Simulation summary

## vacuum-separated ZrO2 (101) slab containing 6 cation planes and constructed from the tetragonal structure (space group P42/nmc), Miller indices referred to the 3.6 × 3.6 × 5.2 Å cell, unpassivated, 1 Sn_Zr per 45 Å² surface cell, dopants in the middle layers
PBEsol on r2SCAN+rVV10 geometries results
remark: not checked against measurements
solution energy (taking up rutile SnO2 and giving off monoclinic ZrO2): 0.345 eV per Sn
absolute change on doping in the vacuum-level difference between the two faces: 0.02 eV